Relaxed structures from a DFT study of an In dangling bond (backed by two P and one O) near the interface of Al2O3 on In-terminated InP(001)

They can include metastable forms and reference structures, such as a clean host or a free molecule. Learned potentials proposed many of the starting structures, and made any amorphous part.

A reaction's end (Al58H2In56O98P48, charge +1, net moment 1 μB), relaxed in r2SCAN:
262
Lattice="11.8136 0 0 0 11.8136 0 0.3338 0.4991 31.6408" pbc="T T T"
In 0.414 0.055 0.143
In 11.428 6.273 0.122
O 7.924 10.856 0.071
In 8.974 3.044 0.169
In 6.093 11.809 0.452
In 8.95 9.258 0.906
H 4.206 3.95 1.004
In 2.939 9.065 0.992
P 7.442 1.739 1.725
P 10.274 4.64 1.718
P 1.557 1.704 1.777
P 4.947 4.932 1.75
P 1.373 7.348 1.792
P 7.386 7.527 1.814
P 10.665 10.742 1.928
P 4.559 10.611 2.041
In 11.84 3.194 3.183
In 3.062 6.059 3.238
In 8.991 0.297 3.254
In 6.1 3.244 3.304
In 8.899 6.103 3.302
In 0.119 9.055 3.333
In 3.02 0.345 3.371
In 5.989 8.999 3.403
P 1.574 4.59 4.693
P 10.416 7.579 4.748
P 7.529 10.559 4.712
P 4.582 1.776 4.756
P 10.416 1.766 4.764
P 4.449 7.556 4.788
P 1.604 10.56 4.777
P 7.5 4.666 4.853
In 0.076 0.231 6.207
In 6.031 0.22 6.206
In 3.045 3.177 6.245
In 0.123 6.112 6.196
In 8.967 9.084 6.232
In 8.978 3.189 6.307
In 5.973 6.126 6.279
In 3.045 9.097 6.282
P 1.563 1.693 7.693
P 7.476 1.691 7.719
P 4.497 4.65 7.727
P 10.468 4.675 7.723
P 1.556 7.604 7.704
P 7.467 7.628 7.701
P 4.546 10.578 7.702
P 10.428 10.569 7.694
In 3.041 0.225 9.181
In 8.956 0.216 9.195
In 0.104 3.17 9.197
In 5.992 3.176 9.191
In 3.031 6.135 9.192
In 8.96 6.154 9.174
In 5.998 9.095 9.198
In 11.885 9.083 9.179
P 7.477 4.677 10.633
P 1.537 10.573 10.64
P 4.505 1.712 10.653
P 10.434 1.694 10.661
P 1.545 4.681 10.662
P 4.525 7.593 10.652
P 10.426 7.609 10.668
P 7.476 10.561 10.665
In 6.013 0.258 12.122
In 3.02 3.201 12.113
In 8.961 3.208 12.104
In 2.992 9.052 12.076
In 8.937 9.071 12.14
In 11.886 0.212 12.174
In 6.017 6.137 12.154
In 11.885 6.132 12.175
P 4.488 10.535 13.476
P 1.522 1.774 13.596
P 7.485 1.766 13.575
P 10.417 4.638 13.644
P 4.509 4.652 13.591
P 1.537 7.636 13.634
P 10.371 10.547 13.631
P 7.516 7.578 13.653
In 3.051 0.235 14.907
In 6.006 9.162 14.975
In 8.932 0.292 15.077
In 5.963 3.172 15.082
In 3.021 6.113 15.053
In 11.784 9.021 15.135
In 11.853 3.179 15.187
In 8.968 6.067 15.184
P 4.644 1.468 16.447
P 4.618 7.583 16.445
P 1.428 10.736 16.369
P 7.291 10.764 16.467
P 7.443 4.568 16.646
P 1.573 4.697 16.587
P 10.414 1.638 16.671
P 10.499 7.444 16.748
In 2.976 9.112 17.459
In 8.823 9.116 17.549
In 3.035 2.92 17.643
In 6.327 6.425 17.959
In 0.333 0.406 18.19
In 8.843 2.978 18.178
O 1.477 7.952 18.354
In 6.024 0.343 18.452
In 0.478 6.156 18.451
O 7.289 8.108 18.595
O 1.489 2.024 18.773
O 7.751 1.398 19.142
O 4.409 3.311 19.148
H 9.599 4.055 19.301
O 2.628 10.154 19.306
O 8.582 10.246 19.36
O 4.277 0.675 19.747
O 3.315 5.981 19.662
Al 1.266 8.997 19.739
O 5.586 10.239 19.791
O 0.656 4.595 19.904
Al 7.097 9.297 19.906
Al 4.544 4.82 19.985
O 6.019 5.824 19.96
O 11.366 9.338 19.973
O 11.503 11.782 20.113
Al 1.071 2.914 20.224
Al 10.056 10.663 20.321
Al 3.931 10.84 20.314
O 11.691 6.951 20.63
Al 4.325 2.225 20.729
Al 7.904 1.414 20.95
O 11.354 2.467 20.985
O 6.192 2.169 21.116
Al 3.023 6.801 21.136
O 2.215 8.325 21.093
O 2.541 2.924 21.218
O 9.472 0.454 21.334
Al 0.386 5.493 21.39
O 7.1 8.237 21.374
Al 6.14 6.717 21.527
Al 10.91 8.34 21.49
O 4.694 4.015 21.577
O 9.52 9.564 21.617
O 8.467 3.059 21.689
Al 11.312 0.806 21.799
O 3.133 10.639 21.985
Al 10.196 3.257 22.107
Al 6.627 3.673 22.11
O 2.052 5.643 22.136
O 4.477 6.901 22.135
O 7.235 11.944 22.128
O 4.208 1.171 22.332
O 10.858 4.884 22.388
O 1.18 0.895 22.542
O 6.852 5.437 22.542
Al 3.007 4.064 22.577
O 9.795 7.388 22.618
Al 2.105 9.249 22.62
Al 8.405 8.573 22.669
O 0.283 9.065 22.669
Al 5.883 1.064 22.793
Al 8.882 11.51 22.997
Al 2.795 12.125 22.981
O 10.776 11.48 23.234
O 10.905 2.286 23.419
O 6.415 2.674 23.562
Al 10.173 6.019 23.627
O 1.543 3.718 23.752
O 2.823 8.096 23.789
Al 0.967 2.036 23.939
O 4.077 4.729 23.873
O 8.467 9.984 23.856
Al 3.755 6.551 23.956
O 7.526 7.709 24.008
Al 11.712 10.227 23.972
O 8.723 1.11 24.144
Al 7.149 6.017 24.233
O 1.727 10.331 24.238
O 8.855 5.197 24.433
O 2.722 1.224 24.529
O 6.045 0.435 24.586
O 11.65 6.359 24.575
Al 7.225 1.739 24.791
Al 1.114 5.1 24.851
O 5.242 6.83 24.86
Al 10.205 1.618 25.054
Al 2.34 8.97 25.252
Al 8.096 8.959 25.275
O 11.992 1.447 25.408
Al 4.967 4.547 25.384
O 6.705 4.76 25.408
O 2.548 5.945 25.39
O 10.933 9.57 25.408
O 6.284 9.57 25.58
O 9.369 7.601 25.732
Al 11.298 7.773 25.847
O 10.111 3.296 25.933
Al 8.424 4.124 25.87
Al 3.637 1.389 26.029
Al 5.341 8.161 26.039
O 4.56 2.95 26.149
Al 6.005 11.244 26.058
O 7.722 2.498 26.245
O 0.977 4.268 26.435
O 1.181 8.314 26.384
O 3.668 8.74 26.375
O 9.671 0.473 26.476
O 4.5 11.826 26.763
O 8.516 9.729 26.886
Al 10.195 10.521 26.872
Al 0.693 0.974 26.978
O 4.452 5.314 27.016
Al 2.563 5.087 27.126
Al 11.327 3.575 27.172
Al 9.27 6.643 27.205
O 11.033 6.555 27.164
O 6.499 7.459 27.242
O 12.008 11.179 27.236
O 2.331 1.449 27.275
O 8.6 5.04 27.41
O 6.863 12.091 27.415
Al 8.356 1.284 27.565
Al 2.538 8.069 27.75
Al 4.781 3.64 27.899
O 11.52 2.009 28.074
O 1.862 6.404 28.112
Al 7.592 8.85 28.229
Al 5.509 6.32 28.264
O 3.029 3.794 28.373
O 10.742 9.448 28.414
Al 12.007 6.133 28.528
Al 5.327 12.164 28.545
O 6.135 4.622 28.649
O 4.099 7.523 28.558
O 8.785 7.463 28.636
O 6.028 9.697 28.606
O 4.831 2.09 28.705
O 8.539 2.657 28.749
O 11.494 4.445 28.732
Al 0.362 10.357 28.758
Al 3.005 1.907 28.879
Al 7.876 4.249 28.882
O 1.948 9.514 28.861
O 9.158 12.082 28.995
O 3.599 11.957 29.329
Al 10.587 1.182 29.392
Al 9.954 8.398 29.648
Al 5.123 8.561 29.555
O 11.412 7.136 29.767
O 8.401 9.515 29.756
O 6.092 7.11 29.927
O 11.774 11.718 29.896
Al 0.36 3.459 30.038
Al 2.963 10.504 29.974
Al 7.988 11.187 29.965
O 6.391 12.009 30.035
O 1.743 2.274 30.144
O 8.181 4.852 30.578
O 10.825 2.43 30.704
O 4.138 9.392 30.702
O 0.966 4.764 31.07
O 10.309 8.426 31.411
In 2.769 3.767 31.515
O 2.08 10.825 31.455
In 7.021 6.356 31.577

A reaction's end (Al58H2In56O98P48, charge +1, net moment 1 μB), relaxed in r2SCAN:
262
Lattice="11.8136 0 0 0 11.8136 0 0.3338 0.4991 31.6408" pbc="T T T"
In 2.711 3.265 0.048
In 0.473 0.096 0.098
In 8.988 3.045 0.132
O 7.82 10.723 0.118
In 11.601 6.058 0.172
In 6.029 11.795 0.437
In 2.909 9.038 0.985
In 8.795 9.102 0.991
H 5.045 5.496 1.109
P 7.388 1.757 1.653
P 10.232 4.608 1.743
P 1.516 1.699 1.787
P 4.25 4.564 1.822
P 1.307 7.378 1.834
P 7.143 7.392 1.821
P 10.582 10.645 1.787
P 4.487 10.619 2.04
In 8.926 0.24 3.155
In 11.773 3.131 3.21
In 5.929 3.214 3.217
In 8.786 6.081 3.275
In 11.818 9.066 3.334
In 2.918 0.317 3.389
In 2.879 6.039 3.372
In 5.877 8.994 3.415
P 10.311 1.692 4.734
P 10.313 7.553 4.73
P 7.457 10.546 4.68
P 4.498 1.74 4.759
P 1.411 4.554 4.781
P 7.367 4.616 4.781
P 4.351 7.553 4.818
P 1.508 10.531 4.788
In 5.957 0.194 6.195
In 11.802 0.209 6.212
In 8.86 3.148 6.247
In 11.795 6.096 6.236
In 8.882 9.07 6.216
In 2.969 3.152 6.252
In 5.897 6.099 6.257
In 2.952 9.083 6.306
P 1.484 1.667 7.695
P 7.398 1.664 7.712
P 4.429 4.63 7.723
P 10.333 4.627 7.715
P 1.462 7.578 7.712
P 7.39 7.605 7.685
P 10.347 10.54 7.694
P 4.471 10.563 7.705
In 2.974 0.214 9.183
In 8.888 0.202 9.19
In 5.927 3.16 9.184
In 11.834 3.156 9.18
In 2.962 6.119 9.185
In 8.872 6.135 9.172
In 5.929 9.075 9.188
In 11.814 9.069 9.185
P 1.476 4.661 10.648
P 7.407 4.657 10.64
P 4.464 7.574 10.648
P 1.477 10.556 10.642
P 4.446 1.697 10.652
P 10.372 1.675 10.658
P 10.359 7.585 10.662
P 7.414 10.54 10.658
In 5.965 0.248 12.115
In 2.966 3.195 12.102
In 8.913 3.2 12.1
In 2.945 9.044 12.072
In 8.886 9.06 12.133
In 11.836 0.205 12.171
In 5.961 6.129 12.155
In 11.835 6.122 12.166
P 4.447 10.525 13.474
P 1.481 1.764 13.591
P 7.445 1.753 13.57
P 4.46 4.638 13.588
P 10.378 4.626 13.641
P 1.497 7.622 13.628
P 7.476 7.566 13.65
P 10.329 10.533 13.627
In 3.022 0.237 14.904
In 5.979 9.162 14.967
In 8.906 0.292 15.072
In 5.931 3.166 15.073
In 2.988 6.11 15.05
In 11.756 9.018 15.126
In 11.83 3.179 15.182
In 8.939 6.061 15.178
P 4.627 1.458 16.445
P 4.602 7.575 16.433
P 1.405 10.73 16.365
P 7.271 10.759 16.464
P 7.415 4.562 16.641
P 1.554 4.69 16.59
P 10.398 1.635 16.665
P 10.483 7.436 16.743
In 2.973 9.116 17.439
In 8.817 9.118 17.535
In 3.04 2.929 17.645
In 6.318 6.434 17.952
In 0.334 0.421 18.177
In 8.837 2.987 18.166
In 6.036 0.346 18.449
In 0.467 6.163 18.449
O 1.492 7.945 18.352
O 7.288 8.111 18.593
O 1.503 2.024 18.779
O 7.766 1.398 19.141
O 4.426 3.309 19.148
H 9.605 4.065 19.281
O 2.66 10.15 19.296
O 8.607 10.242 19.354
O 3.356 5.985 19.658
Al 1.3 8.996 19.734
O 4.3 0.677 19.753
O 5.613 10.244 19.803
O 0.686 4.599 19.905
Al 7.12 9.299 19.907
Al 4.576 4.817 19.984
O 6.053 5.818 19.957
O 11.405 9.344 19.977
O 11.527 11.787 20.105
Al 1.098 2.919 20.229
Al 10.084 10.661 20.312
Al 3.957 10.84 20.311
O 11.718 6.953 20.628
Al 4.35 2.227 20.733
Al 7.935 1.419 20.948
O 11.383 2.472 20.995
O 6.223 2.176 21.119
Al 3.061 6.805 21.13
O 2.248 8.327 21.091
O 2.567 2.931 21.226
O 9.502 0.457 21.331
Al 0.426 5.5 21.388
O 7.137 8.238 21.375
Al 6.173 6.718 21.518
Al 10.949 8.347 21.49
O 4.725 4.018 21.579
O 9.554 9.559 21.606
O 8.503 3.066 21.689
Al 11.347 0.803 21.786
O 3.162 10.646 21.981
Al 10.231 3.268 22.117
Al 6.664 3.68 22.108
O 2.089 5.651 22.136
O 4.513 6.91 22.131
O 7.273 11.959 22.14
O 4.241 1.178 22.338
O 10.906 4.894 22.397
O 1.213 0.905 22.544
O 6.888 5.445 22.538
Al 3.043 4.072 22.583
O 9.844 7.398 22.631
Al 2.144 9.254 22.615
Al 8.448 8.577 22.662
O 0.323 9.068 22.674
Al 5.918 1.079 22.795
Al 8.922 11.528 23
Al 2.827 12.13 22.989
O 10.816 11.484 23.221
O 10.939 2.312 23.437
O 6.459 2.688 23.565
Al 10.226 6.029 23.636
O 1.584 3.731 23.769
O 2.866 8.106 23.788
O 8.517 9.993 23.848
Al 1 2.048 23.94
O 4.119 4.743 23.874
Al 3.796 6.561 23.952
O 7.579 7.716 24.014
Al 11.756 10.24 23.968
O 8.774 1.118 24.162
Al 7.192 6.025 24.225
O 1.772 10.344 24.234
O 8.899 5.202 24.418
O 2.76 1.236 24.535
O 6.087 0.45 24.583
O 11.685 6.362 24.618
Al 7.269 1.751 24.794
O 5.29 6.843 24.849
Al 1.16 5.106 24.874
Al 10.252 1.653 25.075
Al 2.39 8.986 25.249
Al 8.153 8.968 25.263
O 12.034 1.446 25.405
Al 5.011 4.565 25.386
O 6.752 4.775 25.408
O 2.596 5.956 25.401
O 10.982 9.584 25.412
O 6.342 9.589 25.578
O 9.427 7.604 25.741
Al 8.48 4.136 25.852
Al 11.356 7.789 25.868
Al 3.674 1.413 26.037
O 10.175 3.329 25.959
Al 5.395 8.176 26.018
Al 6.043 11.262 26.05
O 4.605 2.972 26.146
O 7.779 2.513 26.244
O 1.237 8.333 26.386
O 3.725 8.751 26.368
O 9.718 0.49 26.497
O 1.013 4.306 26.468
O 4.54 11.842 26.756
O 8.582 9.733 26.873
Al 10.256 10.55 26.86
Al 0.737 1.014 26.986
O 4.511 5.34 27.023
Al 2.611 5.111 27.148
Al 11.368 3.637 27.233
Al 9.315 6.66 27.209
O 6.572 7.489 27.218
O 12.055 11.207 27.224
O 2.379 1.47 27.291
O 11.079 6.64 27.26
O 8.672 5.054 27.384
O 6.914 12.098 27.401
Al 8.404 1.287 27.571
Al 2.61 8.094 27.751
Al 4.833 3.662 27.901
O 11.558 2.05 28.07
O 1.923 6.444 28.131
Al 7.59 8.904 28.175
Al 5.586 6.342 28.263
O 3.081 3.816 28.371
O 10.81 9.473 28.423
Al 5.367 12.174 28.532
O 6.217 4.639 28.629
Al 12.081 6.219 28.61
O 4.172 7.532 28.565
O 6.03 9.738 28.578
O 4.886 2.104 28.683
O 8.63 2.666 28.735
O 8.807 7.439 28.677
Al 0.434 10.398 28.746
Al 7.955 4.25 28.839
O 11.606 4.509 28.814
O 2.016 9.544 28.836
Al 3.06 1.939 28.904
O 9.197 12.11 29.047
O 3.66 11.973 29.34
Al 10.628 1.24 29.394
Al 10.004 8.423 29.602
Al 5.176 8.583 29.564
O 8.428 9.546 29.674
O 6.215 7.174 29.893
O 11.573 7.285 29.883
O 11.809 11.747 29.873
Al 3.022 10.519 29.972
Al 8.015 11.205 29.991
O 6.431 12.039 30.017
Al 0.504 3.49 30.109
O 1.793 2.243 30.158
O 8.425 4.927 30.442
O 10.904 2.474 30.715
O 4.179 9.396 30.714
In 7.905 6.89 31.025
O 1.167 4.761 31.148
O 9.728 8.002 31.343
O 2.08 10.806 31.422

A reaction's end (Al58H2In56O98P48, charge +1, net moment 1 μB), relaxed in r2SCAN:
262
Lattice="11.8136 0 0 0 11.8136 0 0.3338 0.4991 31.6408" pbc="T T T"
O 7.88 10.779 0.106
In 9.02 3.029 0.152
In 2.412 3.264 0.234
In 11.444 6.279 0.157
In 0.311 11.718 0.244
In 6.074 11.771 0.465
P 4.83 3.966 0.776
In 8.768 9.084 0.884
In 2.924 8.999 0.972
P 7.485 1.681 1.697
P 10.251 4.627 1.727
P 1.355 7.312 1.828
P 7.163 7.364 1.786
P 1.398 1.601 1.851
P 10.524 10.562 1.925
P 4.501 10.588 2.034
In 5.882 3.134 3.092
In 8.939 0.212 3.25
In 11.717 3.154 3.255
In 2.986 5.901 3.277
In 8.773 6.028 3.267
In 2.925 0.255 3.401
In 5.869 8.934 3.412
In 0.045 8.963 3.355
P 4.468 1.747 4.723
P 7.265 4.583 4.706
P 10.285 7.51 4.732
P 7.433 10.503 4.693
P 10.298 1.699 4.786
P 1.416 4.552 4.769
P 4.321 7.516 4.8
P 1.489 10.5 4.798
In 5.934 0.184 6.175
In 11.798 0.195 6.23
In 2.942 3.146 6.248
In 8.785 3.155 6.227
In 5.867 6.086 6.241
In 11.781 6.074 6.234
In 8.871 9.041 6.224
In 2.943 9.055 6.303
P 7.366 1.649 7.704
P 1.482 1.652 7.701
P 4.414 4.613 7.719
P 10.294 4.609 7.698
P 1.446 7.558 7.71
P 7.373 7.574 7.68
P 10.334 10.521 7.695
P 4.456 10.553 7.695
In 2.968 0.198 9.19
In 8.872 0.191 9.18
In 5.907 3.148 9.187
In 11.807 3.142 9.166
In 2.949 6.102 9.184
In 8.86 6.12 9.177
In 5.919 9.062 9.176
In 11.804 9.054 9.187
P 1.454 4.646 10.638
P 7.394 4.642 10.641
P 4.452 7.563 10.64
P 1.466 10.542 10.642
P 7.401 10.528 10.65
P 4.434 1.685 10.658
P 10.356 1.661 10.652
P 10.347 7.572 10.662
In 5.958 0.237 12.117
In 2.949 3.188 12.099
In 8.904 3.189 12.101
In 2.938 9.033 12.072
In 8.877 9.053 12.13
In 11.826 0.196 12.168
In 5.95 6.121 12.152
In 11.826 6.111 12.167
P 4.439 10.517 13.474
P 7.438 1.743 13.571
P 1.469 1.756 13.59
P 4.449 4.63 13.584
P 10.37 4.616 13.642
P 1.489 7.613 13.627
P 7.467 7.559 13.645
P 10.319 10.526 13.624
In 3.016 0.235 14.903
In 5.976 9.158 14.967
In 8.903 0.287 15.074
In 5.923 3.162 15.072
In 2.984 6.105 15.052
In 11.75 9.013 15.125
In 11.825 3.174 15.186
In 8.931 6.057 15.178
P 4.622 1.454 16.446
P 4.6 7.571 16.432
P 1.398 10.729 16.361
P 7.268 10.756 16.465
P 7.406 4.56 16.64
P 1.552 4.685 16.592
P 10.394 1.63 16.669
P 10.477 7.433 16.74
In 2.973 9.119 17.432
In 8.818 9.12 17.539
In 3.045 2.931 17.654
In 6.319 6.437 17.956
In 0.338 0.421 18.181
In 8.832 2.986 18.168
O 1.49 7.949 18.342
In 0.467 6.166 18.448
In 6.037 0.346 18.453
O 7.287 8.116 18.596
O 1.502 2.027 18.781
O 7.761 1.403 19.149
O 4.437 3.313 19.149
H 9.601 4.066 19.28
O 2.66 10.158 19.286
O 8.607 10.25 19.353
O 3.366 5.99 19.651
Al 1.297 9 19.724
O 4.303 0.685 19.756
O 5.614 10.252 19.799
O 0.688 4.605 19.903
Al 7.122 9.306 19.91
Al 4.585 4.822 19.984
O 6.064 5.821 19.961
O 11.402 9.352 19.965
O 11.532 11.795 20.111
Al 1.102 2.925 20.232
Al 10.083 10.674 20.314
Al 3.955 10.847 20.306
O 11.723 6.963 20.621
Al 4.355 2.232 20.741
Al 7.933 1.429 20.959
O 11.388 2.48 21.002
O 6.225 2.186 21.132
Al 3.066 6.81 21.123
O 2.251 8.332 21.076
O 2.576 2.939 21.22
O 9.502 0.469 21.334
Al 0.428 5.509 21.386
O 7.141 8.25 21.38
Al 6.182 6.727 21.521
Al 10.95 8.357 21.483
O 4.729 4.028 21.581
O 9.56 9.571 21.604
O 8.506 3.075 21.699
Al 11.355 0.813 21.789
O 3.165 10.654 21.969
Al 10.235 3.276 22.126
Al 6.671 3.693 22.117
O 2.094 5.657 22.127
O 4.518 6.916 22.123
O 7.275 11.975 22.159
O 4.241 1.182 22.351
O 10.906 4.904 22.391
O 6.896 5.459 22.546
O 1.222 0.918 22.552
Al 3.051 4.083 22.577
O 9.846 7.408 22.618
Al 2.148 9.262 22.597
Al 8.456 8.595 22.669
O 0.327 9.086 22.664
Al 5.917 1.092 22.817
Al 8.926 11.548 23.01
Al 2.828 12.123 23.005
O 10.822 11.504 23.221
O 10.95 2.327 23.449
O 6.458 2.706 23.578
Al 10.233 6.046 23.63
O 1.599 3.74 23.761
O 2.873 8.121 23.77
Al 1.008 2.062 23.945
O 4.131 4.753 23.871
O 8.535 10.011 23.854
Al 3.812 6.578 23.951
O 7.596 7.74 24.022
Al 11.764 10.259 23.961
O 8.781 1.136 24.173
Al 7.198 6.052 24.234
O 1.788 10.371 24.211
O 8.915 5.224 24.43
O 6.09 0.475 24.613
O 2.772 1.232 24.554
O 11.713 6.387 24.574
Al 7.278 1.773 24.807
O 5.311 6.88 24.827
Al 1.174 5.128 24.854
Al 10.265 1.662 25.085
Al 2.405 9.011 25.227
Al 8.17 8.993 25.279
O 12.053 1.466 25.419
Al 5.039 4.541 25.362
O 6.769 4.788 25.406
O 2.608 5.984 25.379
O 11.005 9.612 25.412
O 6.361 9.621 25.575
O 9.456 7.634 25.723
Al 11.374 7.805 25.841
Al 8.5 4.157 25.864
Al 3.695 1.412 26.047
O 10.192 3.337 25.966
Al 5.414 8.208 26.005
O 4.641 2.962 26.146
Al 6.069 11.281 26.083
O 7.795 2.535 26.255
O 3.741 8.795 26.34
O 1.045 4.314 26.446
O 1.254 8.358 26.368
O 9.741 0.508 26.507
O 4.564 11.86 26.799
O 8.595 9.759 26.889
Al 10.272 10.553 26.882
Al 0.769 1.017 26.993
O 4.539 5.351 26.979
Al 2.643 5.137 27.115
Al 11.408 3.633 27.214
O 11.115 6.593 27.175
Al 9.351 6.678 27.193
O 6.586 7.505 27.198
O 12.074 11.222 27.248
O 2.405 1.494 27.313
O 8.684 5.076 27.396
O 6.932 12.135 27.431
Al 8.431 1.311 27.579
Al 2.615 8.127 27.726
Al 4.863 3.685 27.881
O 11.613 2.058 28.091
O 1.949 6.462 28.097
Al 5.593 6.366 28.213
Al 7.664 8.875 28.226
O 3.121 3.854 28.343
O 10.816 9.485 28.438
Al 12.103 6.198 28.538
O 4.179 7.575 28.509
O 6.226 4.665 28.622
O 8.86 7.489 28.623
O 6.108 9.738 28.604
Al 5.385 12.22 28.558
O 4.916 2.152 28.723
O 8.67 2.693 28.738
O 11.634 4.5 28.786
O 2.029 9.573 28.842
Al 0.434 10.401 28.767
Al 3.093 1.998 28.912
Al 7.967 4.272 28.851
O 9.219 12.127 29.049
Al 10.651 1.256 29.397
O 3.669 12.024 29.375
Al 5.184 8.603 29.533
Al 10.017 8.408 29.651
O 11.537 7.209 29.787
O 8.474 9.539 29.754
O 6.175 7.158 29.858
O 11.842 11.776 29.9
Al 3.023 10.557 29.984
Al 8.033 11.205 29.977
O 6.446 12.051 30.039
Al 0.503 3.527 30.109
O 1.945 2.438 30.24
O 8.278 4.848 30.538
O 10.935 2.484 30.718
O 4.189 9.415 30.694
O 1.087 4.819 31.185
O 10.237 8.313 31.433
In 6.941 6.215 31.483
O 2.086 10.8 31.452
H 5.728 3.416 31.625
